With PBEsol on r2SCAN geometries, we obtain for Mn interstitial in a-Si2N2O (mean over cells' lowest sites) (remark: not checked against measurements; a learned potential made the glass; the guest binds to a flaw of the glass in some cells; this method may prefer other sites) an ε(+/0) − Ev of 1.20 eV.
With DD-RSH-CAM, we obtain for interstitial Pt in ZnInGaO4 (R3m) (remark: a lower state may be missing; spin-orbit coupling matters here, and is left out; less sure for a partly filled d or f shell; the host's gap may be too wide; this method missed its lab check) an ε(2+/0) − Ev of 3.62 eV and an Ec − ε(2+/0) of 0.87 eV.
Calculations on Au_i in normal spinel MgAl2O4 with r2SCAN with HSE06 band edges (remark: a lower state may be missing; spin-orbit coupling matters here, and is left out; less sure for a partly filled d or f shell; an unsure finite-size correction; the carriers may be the host's own; a charge may not be stable; the host's gap may be too narrow) yield an ε(4+/3+) − Ev of 0.77 eV and an Ec − ε(4+/3+) of 6.41 eV.
With DFT (r2SCAN), we obtain for Hf on Mg's site in MgO (Fm-3m) (net spin 0 μB at charge +2 and 1 μB at charge +1) (remark: this method missed its lab check) an ε(2+/+) − Ev of 4.79 eV and an Ec − ε(2+/+) of 0.90 eV.
With hybrid DFT (HSE06), we obtain for the Ti_Hf–Si_Hf center in monoclinic HfO2 (P21/c) (in its lowest form at each charge) (remark: the spin is unsure; not checked against measurements) an ε(−/2−) − Ev of 4.89 eV, a dε(-1/-2)/dP, referenced to the VBM of 20 meV/GPa and a shift per unit pressure of the (-1/-2) trap depth measured from the conduction band edge, EC − ET of -20 meV/GPa.
Calculations on Y_Zn in ordered Mg0.25Zn0.75Se (P-43m) (an ordered alloy) with HSE06 + a hydrogenic model with r2SCAN's band mass (remark: the host's gap may be too narrow; this method missed its lab check) yield an ε(+/0) − Ev of 2.61 eV and an Ec − ε(+/0) of 0.03 eV.
Calculations on the Sc_Si–Be_Si center in 4H-SiC (P63mc) (in its lowest form at each charge) with hybrid DFT (HSE06) (remark: not checked against measurements) yield an ε(0/−) − Ev of 0.45 eV, a dε(0/-1)/dP, referenced to the VBM of -20 meV/GPa and a shift per unit pressure of the (0/-1) trap depth measured from the conduction band edge, EC − ET of 22 meV/GPa.
With dielectric-dependent range-separated hybrid r2SCAN, we obtain for the Ni adatom on freestanding monolayer buckled arsenene (remark: such values missed their lab check) an ε(0/−) − Ev of 2.69 eV, an Ec − ε(0/−) of 0.39 eV and an ε(0/-1) vs. vacuum of -3.60 eV.
Calculations on Mg_Bi in BiSbTe3 (P2/m) (an ordered alloy) with r2SCAN+rVV10 with HSE06 band edges + a hydrogenic model with r2SCAN's band mass (remark: an unsure finite-size correction; spin-orbit coupling matters here, and is left out; this method missed its lab check) yield an ε(0/−) − Ev of 0.00 eV and an Ec − ε(0/−) of 0.60 eV.
With DFT (r2SCAN), we obtain for Ba_Zr in monoclinic ZrO2 (P21/c) (net spin 1 μB at charge -1 and 0 μB at charge -2) (remark: one charge is never the lowest (negative U); this method missed its lab check) an ε(−/2−) − Ev of 0.83 eV and an Ec − ε(−/2−) of 3.32 eV.
Calculations on the C_Ge–C_Ge center in Ge-I (net spin 0 μB at charge -2 and 1 μB at charge -3, in a metastable form at charge -2) with DFT (r2SCAN) (remark: the pair isn't bound at some charges; this method missed its lab check) yield an ε(2−/3−) − Ev of 0.45 eV and an Ec − ε(2−/3−) of 0.00 eV.
Calculations on Au_Ti in tausonite (SrTiO3) with DD-RSH-CAM (remark: spin-orbit coupling matters here, and is left out; less sure for a partly filled d or f shell) yield an ε(+/−) − Ev of 2.14 eV and an Ec − ε(+/−) of 2.12 eV.
Calculations on interstitial Ag in alpha-Ga2O3 (R-3c) with HSE06 + a hydrogenic model with r2SCAN's band mass (remark: a lower state may be missing; less sure for a partly filled d or f shell; the host's gap may be too narrow; this method missed its lab check) yield an ε(+/0) − Ev of 4.62 eV and an Ec − ε(+/0) of 0.02 eV.
Calculations on the Li_i–C_O center in quartz (SiO2) (P3221) (net spin 2 μB at charge +1 and 1 μB at charge 0, in a metastable form at charge 0) with HISS (remark: the pair isn't bound at some charges; this method missed its lab check) yield an ε(+/0) − Ev of 4.23 eV and an Ec − ε(+/0) of 4.74 eV.
Calculations on Ca on Al's site in Al7BN8 (Cm) (an ordered alloy, on the 4b site with 4 N neighbours at a mean 1.90 Å) with DD-RSH-CAM (remark: this method missed its lab check) yield an ε(3+/2+) − Ev of 0.67 eV and an Ec − ε(3+/2+) of 5.22 eV.
With DD-r2SCAN, we obtain for the Zn_Al–Si_Al center in 2H-AlN (in its lowest form at each charge) (remark: not checked against measurements) an ε(+/0) − Ev of 0.92 eV, a dε(+1/0)/dP, referenced to the VBM of -3 meV/GPa and a shift per unit pressure of the (+1/0) trap depth measured from the conduction band edge, EC − ET of 47 meV/GPa.